First-principles data

A15 SnNb₃, Ga_{Sn} defect, substitution level 1/8 by PET-OMat-S (machine-learned potential) → substitution energy 0.11 eV
4Hb-TaSe₂, Y_{Ta} defect (site 2 of 2), substitution level 1/12 by HSE (remark: doubtful: it includes the strain energy of another functional's geometry) → substitution energy -0.75 eV
Ag₂BaSiSTe₃ (Cm, No. 8), B_{Si} defect, substitution level 1/4 by GGA-PBEsol → substitution energy 1.02 eV
HfSrO₃ (Cmcm, No. 63), Ag_{Sr} defect (4-fold site), substitution level 1/8 by GGA-PBEsol → substitution energy 7.40 eV
Sn₅Nb (Pmma, No. 51), vanadium substitutional on niobium, substitution level 1/4 by BLYP (remark: doubtful: it includes the strain energy of another functional's geometry) → substitution energy 0.47 eV
Nb₂CuSe₆, Sb_{Se} defect (site 2 of 3) in a sheet, substitution level 1/18 by r²SCAN+rVV10 (remark: doubtful: it includes the strain energy of another functional's geometry) → substitution energy 1.53 eV
BaAu3Ge (C2/m), Ag substituting for Au (4-fold site), 1 in 18 by MS-B86bl (remark: doubtful: it includes the strain energy of another functional's geometry) → substitution energy 0.29 eV
MoTi₂Si₂ (P4/mbm, No. 127), W_{Mo} defect, substitution level 1/6 by DFT-LDA (remark: doubtful: it includes the strain energy of another functional's geometry) → substitution energy 0.19 eV
A15 Nb₃Si, As_{Si} defect, substitution level 1/8 by DFT-LDA (remark: doubtful: it includes the strain energy of another functional's geometry) → substitution energy -0.06 eV
NiAs-type AlAs, Zn_{Al} defect, substitution level 1/18 by r²SCAN+SOC (remark: doubtful: it includes the strain energy of another functional's geometry) → substitution energy 0.89 eV
Al₃CuMg₃Ge₂ (P31m, No. 157), Sb_{Ge} defect, substitution level 1/6 by PET-OMat-S (machine-learned potential) → substitution energy 0.31 eV
Ta2Si (I4/mcm), Pd substituting for Si, 1 in 8 by GGA-PBEsol → substitution energy 1.29 eV